With r²SCAN, we obtain for CaMgMo2N4 in P63/mmc, no. 194 a density of 6.24 g/cm³, an energy above the lowest-energy combination of other phases of 21 meV atom⁻¹ and a cohesive energy Ec of 5.33 eV/atom.
Calculations on RuInAs2 in Cmmm with r2SCAN+rVV10 yield a density of 7.79 g/cm³, an energy above the lowest-energy combination of other phases of 342 meV atom⁻¹, a cohesive energy Ec of 3.92 eV/atom and a N(EF) of 0.29 per eV per atom.